PBEsol gives cubic Sr2ScRuO6 in Fm-3m (remark: not the ground state) a cell volume per atom of 13 Å^3/atom.